DFT results

1. Si dangling bond (backed by three C) with added SH near the interface of SiO2 on the polar faces of 4H-SiC (model 3), depth 0.7 Å in the 4H-SiC, SiO2 on Si-face (0001), interface 1: HSE06 (remark: one site in one model; its depth differs with its charge; this method missed its lab check) isotropic Si-29 hyperfine coupling constant of the atom with the largest spin density, charge state -1 -661.0 MHz
2. O vacancy with added 2 H near the interface of SiO2 on Si0.75Ge0.25(001) strained to Si, distance from interface 1 into the Si0.75Ge0.25: 0.3 Å: HSE06 (remark: one site in one model; this method missed its lab check) isotropic Si-29 hyperfine coupling constant of the atom with the largest spin density, charge state +1 -324.5 MHz
3. V_O–H complex near the a-Al2O3/a-SiO2 interface, z = 0.5 Å into amorphous SiO2, with z = 0 at interface 1: HSE06 (remark: one site in one model; the defect moves or rebonds away from this site; this method missed its lab check) isotropic Si-29 hyperfine coupling constant of the atom with the largest spin density, charge state 0 -834.1 MHz
4. nitrogen vacancy near the a-Al2O3/a-Si3N4 interface, distance to interface 2 = 3.1 Å, in a-Si3N4, Si coordination number 3: HSE06 (remark: one site in one model; this method missed its lab check) isotropic Si-29 hyperfine coupling constant of the atom with the largest spin density, charge state 0 -503.8 MHz
5. O vacancy with added 2 H near the interface of HfO2/SiO2 on Si(001), 0.1 Å into the amorphous SiO2 from interface 1, the upper (001) face of silicon against SiO2: HSE06 (remark: one site in one model; the passivant doesn't stay bonded at the defect; this method missed its lab check) isotropic Si-29 hyperfine coupling constant of the atom with the largest spin density, charge state +1 -300.3 MHz
6. O dangling bond (backed by one Si) with added F near the interface of SiO2 on Si(001) (model 2), z = 3.8 Å into amorphous SiO2, with z = 0 at interface 2: HSE06 (remark: one site in one model; the passivant doesn't stay bonded at the defect; the defect moves or rebonds away from this site; its depth differs with its charge; this method missed its lab check) isotropic Si-29 hyperfine coupling constant of the atom with the largest spin density, charge state -1 -85.8 MHz